{"formula": "bare rutile SnO2(110)", "case": "ordered monolayer of the sulfonic acid C6H6O3S (R-SO3H → RSO3* + H*, R = phenyl, H* on a surface anion)", "xc": "BEEF-vdW on rev-vdW-DF2 geometries", "remark": "not checked against measurements; sensitive to the slab's thickness; a small difference, which magnifies errors; at one density or more, not every molecule is bonded to the surface", "ΔE_rxn per additional molecule for a coverage change from 3.11 to 4.66 nm⁻² (exothermic if negative) [eV]": -0.2}